Crystal & Space group & System & Theory & Remark & Result \\
\hline
Ta$_{4}$WSe$_{10}$ & #8 & freestanding sheet, 2 ML & LDA & - & work function 5.58 eV \\
HfWSi & #62 & germanium-for-silicon substitution, substitution level 1/8 & LDA & - & density of states within about 0.4 eV of the Fermi level 0.404 states/eV per atom \\
NbW$_{3}$Se$_{7}$Te & #156 & neutral tungsten-site vacancy (site 2 of 3), 48-atom supercell, elemental reference states & r2SCAN+rVV10 & - & defect formation energy 3.20 eV \\
Ga4SiO8 & C2/m & (001) surface, 22.6 Å film & HSE06 & - & calculated smallest direct gap 2.951 eV \\
AgAlSiTe$_{3}$Se & #1 & - & MACE-MPA-0 (machine-learned potential) & - & bulk modulus 29 GPa \\
Y$_{6}$MgZn$_{3}$Ga$_{2}$ & #8 & - & HSE06 & - & volume 23.6 Å³ per atom \\
In$_{3}$Ga$_{2}$PSb$_{4}$ & #44 & tin-for-antimony substitution (site 1 of 4), substitution level 1/12 & r2SCAN & - & density of states within about 0.4 eV of the Fermi level 0.184 states/eV per atom \\
Sr₈BiSb₂AsBr₄ & Pm & - & vdW-DF-cx & - & mean electron mass 0.21 electron masses \\
ErPdAsP & #129 & germanium-for-arsenic substitution, 25% Ge doping & v2-sregTM & - & density of states within about 0.4 eV of the Fermi level 1.009 states/eV per atom; spin polarisation near the Fermi level -37.78 %; net spin moment of the cell 10.54 μB; largest spin moment on one atom 2.809 μB \\
Sc$_{2}$Zn$_{2}$Al & #127 & - & PET-OMAD-S (machine-learned potential) & - & bulk modulus 80 GPa \\
MgZrPdCu & #216 & (1 1 0)-oriented surface, 9.1 Å thick film & mBEEF & - & calculated band gap 0.00 eV \\
CoCuSn$_{4}$ & - & (11$\bar{2}$0)-oriented slab, ~9 Å thick ({110} of the parent cubic lattice), outermost Sn replaced by Ag & r2SCAN & doubtful & work function 4.25 eV \\
NiCu2Al & I4/mmm & - & r2SCAN & - & volume 11.7 Å³ per atom \\
AgIn$_{2}$Po$_{3}$At & #1 & zinc-for-indium substitution (next to 4 Po), substitution level 1/8 & PET-MAD-S 1.6 (machine-learned potential) & - & substitution energy 0.41 eV \\
YbBi$_{2}$O$_{4}$I & #123 & nitrogen-for-oxygen substitution, substitution level 1/16 & PBEsol & doubtful: two programs disagree under PBEsol & density of states within about 0.4 eV of the Fermi level 1.830 states/eV per atom \\
Pb$_{2}$CdTe$_{3}$ & #164 & - & HSE06 & - & volume 32.3 Å³ per atom \\
YZnGa$_{3}$ & - & (100)-oriented slab, roughly 8 Å in thickness, outermost Ga sites occupied by Sn & PBEsol & - & calculated band gap 0.00 eV \\
K$_{2}$Li$_{2}$SnTe$_{4}$ & #42 & - & OFR2 & - & mean electron mass 0.45 electron masses \\
chalcopyrite AgAlS2 & I-42d & Hg substituting for Ag, 1 in 8 & r2SCAN+SOC & doubtful: it includes the strain energy of another functional's geometry & substitution energy 1.44 eV \\
Sc$_{4}$Te$_{3}$S$_{9}$ & #8 & - & rev-vdW-DF2 & - & volume 20.4 Å³ per atom \\
cubic BaSnO$_{3}$ & #221 & copper-for-tin substitution, substitution level 1/7 & r2SCAN+D3(BJ)-ATM & - & net spin moment of the cell 1.019 μB; largest spin moment on one atom 0.687 μB \\
Ba2SrPd4Bi3 & C222 & Pb substituting for Bi (5-fold site), 1 in 9 & r2SCAN & - & lattice constant a 6.915 Å; lattice constant b 6.924 Å; lattice constant c 11.45 Å; mean distance from the doped site to its 5 nearest neighbours 2.746 Å; change in volume per atom -0.146 % \\
CsCl-type RuAl & - & - & LAK & doubtful & density of states within about 0.4 eV of the Fermi level 0.693 states/eV per atom \\
Ga1 Mo1 Ta2 Zn1 & Pmc2₁ & - & PBEsol & - & volume 15.6 Å³ per atom \\
CsCrTe$_{2}$ & #166 & (11$\bar{2}$0)-oriented surface, 4.1 Å thick film & HSE06 & - & largest spin moment on one atom 3.553 μB \\
Ca$_{3}$SnSe$_{4}$ & #123 & (1 1 0)-oriented surface, 14.7 Å thick film & r2SCAN & - & electron affinity 2.99 eV \\
HgZn$_{5}$S$_{6}$ & #156 & neutral zinc-site vacancy (site 1 of 5), 36-atom supercell, elemental reference states & r2SCAN & - & defect formation energy 4.55 eV \\
TiMo$_{3}$C$_{2}$N$_{2}$ & #156 & silicon-for-carbon substitution (next to 3 Mo and 3 Ti), substitution level 1/8 & HSE06 & doubtful: it includes the strain energy of another functional's geometry & substitution energy 2.59 eV \\
TcF$_{2}$Cl$_{2}$ & #65 & neutral technetium on the chlorine site, 30-atom supercell, elemental reference states & rVV10 & - & defect formation energy 2.84 eV \\
BeHgS$_{2}$ & #33 & - & PBEsol & - & volume 18.8 Å³ per atom \\
K$_{2}$SBr$_{3}$Cl$_{3}$ & #42 & - & PBEsol+D3(BJ) & doubtful & hole mass (harmonic mean over directions) 0.873 m_e \\
Sc$_{3}$CuAl$_{2}$ & #123 & (1 0 1)-oriented surface, 12.3 Å thick film & vdW-DF3-opt2 & - & density of states within about 0.2 eV of the Fermi level 0.695 states/eV per atom \\